Calculated properties

r2SCAN+U gives the (010) facet of beta-Mn₂O₇V₂ in C2/m, monoclinic (top layer Mn, then 2 O) a mean tensile surface stress (τ11 + τ22)/2 of -0.1 N/m.